Relaxed structures from a DFT study of the aqueous cleavage of the Si-O bond of Si(OSiH3)(OH)2-OSiH3 (a cluster model of SiO2) by H3PO4; 3 further explicit waters

They can include metastable forms and fragments. Learned potentials proposed many of the starting structures.

An intermediate (17 H, 11 O, 1 P and 3 Si atoms, singlet), relaxed in B3LYP-D4 in a continuum of water:
32
pbc="F F F"
O 0.08 1.726 1.01
Si 0.063 0.163 1.622
O 1.506 -0.562 2.103
O -0.354 0.651 3.211
Si -1.624 0.318 4.186
O -1.29 -0.766 1.404
Si -1.92 -1.705 0.206
O 2.863 -1.384 0.083
P 1.824 -0.752 -0.901
O 2.468 0.49 -1.588
O 0.572 -0.358 -0.148
O 1.574 -1.831 -1.975
O 0.841 2.446 -1.429
O 0.425 -0.995 -4.038
O -0.954 1.113 -3.098
H -0.172 2.39 1.668
H 1.678 -0.509 3.055
H -1.414 1.045 5.464
H -1.731 -1.133 4.489
H -2.913 0.771 3.6
H -2.195 -0.915 -1.019
H -1.033 -2.845 -0.125
H -3.204 -2.235 0.725
H 2.562 -1.171 1.024
H 1.89 1.341 -1.56
H 1.09 -1.51 -2.855
H 1.141 3.366 -1.488
H 0.525 2.296 -0.494
H -0.214 -1.636 -4.387
H -0.115 -0.213 -3.728
H -0.349 1.643 -2.53
H -1.619 0.76 -2.486
